Calculated properties

Q: What does HSE06 give for a thin (100)-oriented layer of magnesium lanthanum tin germanide (Mg2LaSnGe) (t ≈ 9 Å, outermost Mg atoms replaced with Cd)?
A: The vacuum work function is 3.26 eV.

Task: estimate the r2SCAN result for the (100) surface plane of niobium silicide (Nb3Si2) [P4/mbm] (6.7 Å slab).
Answer: surface energy per unit area 2.66 J m⁻²

Task: estimate the HSE06 result for the (110) surface plane of ruthenium palladium arsenide (RuPdAs) [F-43m] (12.1 Å slab).
Answer: vacuum work function 4.80 eV

Q: What does PBEsol give for intermetallic WPd2 [I4/mmm]?
A: The second-order elastic constant C33 is 353.9 GPa, the second-order elastic constant C44 is 125.8 GPa and the VRH Poisson's ratio is 0.312.

Q: What does r2SCAN give for AgHg2GaS4 [I-42m]?
A: The second-order elastic constant C33 is 73.34 GPa, the second-order elastic constant C44 is 23.20 GPa, the VRH Poisson's ratio is 0.375, the polycrystalline longitudinal elastic wave velocity v_l is 3.726 km/s, the S-wave velocity of the polycrystalline material is 1.666 km/s and the elastic Debye temperature θ_D is 194.6 K.

Q: What does r2SCAN+D3(BJ) give for the (100) surface plane of silver copper indium selenide (AgCuIn2Se4) [I-42m] (5.9 Å slab)?
A: The surface energy per unit area is 0.93 J m⁻².

Q: What does M06-HF give for Sc3Ga4AlAs8 [Pm]?
A: The calculated band gap E_g is 5.89 eV.

Q: What does vdW-DF3-opt2 give for a (11-20) film of Sc4InAl (about 7 Å thick, with Ge for the outermost Al)?
A: The vacuum work function is 3.88 eV.

Q: What does PBEsol give for zirconium palladium platinum silicide (Zr2PdPt3Si4) [C222]?
A: The DOS within ~0.4 eV of E_F is 0.548 states/eV per atom and the ΔH_mix relative to ZrPt2Si2 (I4/mmm) and ZrPd2Si2 (I4/mmm) is -7.444 meV atom⁻¹.

Task: estimate the r2SCAN+rVV10 result for neutral antisite Co on the vanadium sublattice (Co_V) in intermetallic VCo2Ga3 [P4/mmm] (24-atom supercell, referenced to the pure elements) (remark: doubtful).
Answer: defect formation enthalpy ΔH_f 0.33 eV

Q: What does HSE06 give for the (11-20) surface of In5N4P [R3m] (3.6 Å film)?
A: The calculated band gap E_g is 2.12 eV.

Task: estimate the HSE06 result for a thin (010)-oriented layer of ordered Ga0.5Al0.5N (t ≈ 8 Å, outermost Ga atoms replaced with In).
Answer: calculated minimum direct energy gap 2.944 eV

Q: What does r2SCAN+SOC give for I substituting for Te in Nb3Te [Pm-3n] (1 in 8)?
A: The ΔE_sub is 2.20 eV.

Q: What does HSE06 give for the (001) surface plane of tantalum niobium oxide (TaNb2O6) [P4_2/mnm] (4.4 Å slab)?
A: The DOS within ~0.2 eV of E_F is 0.317 states/eV per atom.

Task: estimate the r2SCAN result for intermetallic Fe4Pd4Ni(001) [I4/mmm] (3.6 Å slab).
Answer: net magnetic moment μ 1.73 μB/atom

Q: What does PBEsol give for Cu at the Pd position (CuPd) in intermetallic CaMg8Pd4 [C2/m] (1-in-8 replacement)?
A: The DOS within ~0.4 eV of E_F is 0.432 states/eV per atom.